formula	space group	system	measured	theory	remark	result
L12 TaCo3	-	(111) surface, 4.2 Å thin film	-	PBE	-	computed energy band gap 0.00 eV
alpha-quartz SiO2	-	(0001) surface, 7.3 Å thin film	SiO2 (phase not stated): electron affinity = 0.9 eV	LDA	-	electron affinity 4.61 eV
tetragonal ordered Hg0.8Zn0.2Te	I-4m2	(100) surface, 7.0 Å thin film	-	MACE-MPA-0+D3(BJ) (machine-learned potential)	-	surface energy 0.30 J m⁻²
hexagonal WN	P63/mmc	(10-10) surface, 9.8 Å thin film	WN (phase not stated): work function = 5 eV (capacitor top electrode material)	PBEsol	-	WF 4.95 eV
Heusler Ru2TiSn	Fm-3m	(110) surface, 8.8 Å thin film	-	PBEsol	-	surface energy 2.26 J m⁻²
4Hc-TaSe2	-	freestanding sheet, 2-layer stack	-	r2SCAN	-	near-Fermi-level density of states (DOS, window half-width ≈ 0.2 eV) 0.754 states/eV per atom
trigonal ordered ZnS0.5Se0.5	P3m1	(11-20) surface, 5.8 Å thin film	-	PBE	doubtful: it includes the strain energy of another functional's geometry	surface energy 0.32 J m⁻²
LiBeP	P4/nmm	(100) surface, 7.2 Å film	-	HSE06@PBE	-	electron affinity 2.48 eV
orthorhombic ordered Mg0.4Zn0.6O	Imm2	Fe replacing Zn (Fe_Zn) (site 2 of 2), sublattice concentration 1/9	-	PBEsol	doubtful: the moment doesn't fit the electron count, so bands are partly filled on this k-mesh	M_tot per cell 4.297 Bohr magnetons; highest spin moment of any atom 3.591 Bohr magnetons
orthorhombic ordered TaAs0.5P0.5	Imm2	Ge replacing P (Ge_P), sublattice concentration 1/9	-	PET-OMat-S (machine-learned potential)	-	substitutional energy 1.68 eV
hexagonal Ba5Al5Pb	P-6m2	neutral Pb self-interstitial (Pb_i), 33-atom supercell	-	PBE+D3(BJ)	-	near-Fermi-level density of states (DOS, window half-width ≈ 0.4 eV) 0.454 states/eV per atom
β-AlCo	-	-	bulk modulus = 162 GPa (CsCl type)	r2SCAN+rVV10	-	bulk modulus K 203 GPa
hexagonal NbB2	-	(0001) biaxial strain, ε∥ = +1.2%	unstrained NbB2 (hexagonal, P6/mmm): a = 3.1, c = 3.3 Å	PBEsol	-	a-axis length 3.133 Å; unit-cell parameter c 3.257 Å
tetragonal AgCuIn2S4	I-4	(100) surface, 14.0 Å thin film	-	PBE+D3(BJ)	doubtful: it includes the strain energy of another functional's geometry	surface energy 1.04 J m⁻²
ZrSeTe	P3m1	-	-	PBE+D3(BJ)	-	enthalpy of formation -1.11 eV atom⁻¹
D022 VAl3	I4/mmm	-	a = 3.78, c = 8.33 Å (D0_22)	r2SCAN	-	a-axis length 3.744 Å; unit-cell parameter c 8.241 Å